Computed values

According to TASK on r2SCAN geometries, SnO2 (P42/mnm) with Ta on 6.25% of the Sn sites (1.7×10²¹ cm⁻³) (periodic array of neutral dopants, at the undoped r2SCAN lattice, no spin-orbit coupling) (remark: not checked against measurements; dopant states pin the Fermi level, so the carrier count is an estimate) has a mean energy of the third-lowest Ta d level in the conduction band (above the valence band edge) of 5.22 eV, a bottom of the third-lowest Ta d level in the conduction band (above the valence band edge) of 4.80 eV, a top of the third-lowest Ta d level in the conduction band (above the valence band edge) of 5.51 eV, a filling of the third-lowest Ta d level in the conduction band of 0.0 % and a share on Ta of the third-lowest Ta d level in the conduction band of 66 %.
At the TASK on r2SCAN geometries level, heavily doped InGaZnO4 (R3m) in which 1.4×10²¹ tantalum atoms per cm³ replace 11.1% of the gallium atoms (gallium and zinc occupying different crystal layers, neutral dopant superlattice, r2SCAN cell parameters of the undoped host, SOC excluded) (remark: not checked against measurements) shows a mean energy of the third-lowest Ta d level in the conduction band (above the valence band edge) of 5.24 eV, a bottom of the third-lowest Ta d level in the conduction band (above the valence band edge) of 5.04 eV, a top of the third-lowest Ta d level in the conduction band (above the valence band edge) of 5.45 eV, a filling of the third-lowest Ta d level in the conduction band of 0.0 % and a share on Ta of the third-lowest Ta d level in the conduction band of 55 %.